Within DD-r²SCAN, Os substituting for Hf in monoclinic HfO2 [P2_1/c] (net spin moment: 2 μB for charge +2, 3 μB for charge +1) (remark: a lower electronic state was found; such values missed their lab check) is found to have a vertical emission energy if radiative (electron capture at charge +2) of 3.22 eV and a vertical photoionization energy (electron release from charge +1) of 6.37 eV.

Within HSE06 hybrid DFT, Mo on Zr's site in monoclinic ZrO2 [P21/c] (net spin 2 μB at charge 0 and 3 μB at charge -1) (remark: the host also self-traps holes; such energies were too low in their lab check) is found to have a vertical emission energy if radiative (hole capture at charge -1) of 2.62 eV and a vertical photoionization energy (hole release from charge 0) of 5.28 eV.

Nb on Si's site in 4H-SiC [P63mc] (on the quasi-cubic site of Si, net spin 1 μB at charge 0 and 2 μB at charge -1) was studied in DD-r²SCAN (remark: such values missed their lab check), where its vertical emission energy if radiative (electron capture at charge 0) equals 0.22 eV, its vertical photoionization energy (electron release from charge -1) equals 0.93 eV, its vertical emission energy if radiative (hole capture at charge -1) equals 2.57 eV and its vertical photoionization energy (hole release from charge 0) equals 3.28 eV.

The Cd–Si complex (Cd_Ga–Si_Ga) in α-GaN (net spin moment: 1 μB for charge +1, 0 μB for charge 0) was studied in r2SCAN meta-GGA (remark: one charge would lose its carrier to a band; depends on the cell's size; such energies were too low in their lab check), where its vertical emission energy if radiative (electron capture at charge +1) equals 2.28 eV and its vertical photoionization energy (hole release from charge +1) equals 0.09 eV.

W substituting for Ga in beta-Ga2O3 (6-coordinate Ga site, mean Ga–O bond length 2.00 Å, spin-only moments 1 μB (charge +2) and 2 μB (charge +1)) was studied in DD-r²SCAN (remark: such values missed their lab check), where its vertical emission energy if radiative (electron capture at charge +2) equals 0.95 eV and its vertical photoionization energy (electron release from charge +1) equals 3.11 eV.

Within HISS, Se substituting for O in alpha-quartz SiO2 (net spin moment: 1 μB for charge +1, 0 μB for charge 0) (remark: such values missed their lab check) is found to have a vertical emission energy if radiative (electron capture at charge +1) of 5.13 eV, a vertical photoionization energy (electron release from charge 0) of 7.26 eV, a vertical emission energy if radiative (hole capture at charge 0) of 1.71 eV and a vertical photoionization energy (hole release from charge +1) of 3.85 eV.

Cu substituting for Hf in HfZrO4 [Pc] (net spin moment: 1 μB for charge -2, 0 μB for charge -3) was studied in r2SCAN meta-GGA (remark: the host also self-traps holes; such energies were too low in their lab check), where its vertical emission energy if radiative (hole capture at charge -3) equals 1.66 eV and its vertical photoionization energy (hole release from charge -2) equals 3.99 eV.

An oxygen divacancy (Vac_O–Vac_O) in bixbyite In2O3 (spin magnetic moments of 1 and 0 μB in charge states +3 and +2, respectively, metastable in charge state +3) was studied in DD-r²SCAN (remark: one charge is never the lowest (negative U); the pair isn't bound at some charges; the host also self-traps holes; such values missed their lab check), where its vertical emission energy if radiative (hole capture at charge +2) equals 1.04 eV and its vertical photoionization energy (hole release from charge +3) equals 2.47 eV.